DFT results

Formula & System & Theory & Remark & Initial-state chemical shift of the Zn 1s binding energy from its mean in the defect-free film [eV] & Zn 1s binding energy shift in the initial-state approximation, relative to the same atom without the defect [eV] \\
\hline
a-InGaZnO4 & Zn atom (neighbours O at 1.97, 2.00 and 2.01 Å; H at 1.72 Å; nearest metal Zn at 2.77 Å; 1.72 Å from the defect) at interstitial H (charge -1; as H on metal; nearest metals Zn at 1.7 Å, Zn at 1.8 Å, Ga at 3.0 Å, Ga at 3.0 Å and Zn at 3.2 Å) & DFT (r2SCAN) & not checked against measurements; a learned potential made the glass; usually not the lowest form at this charge; without the cell's charged background, about 0.2 eV higher per unit of positive charge; with the core hole its sign may differ & 0.24 & 0.20 \\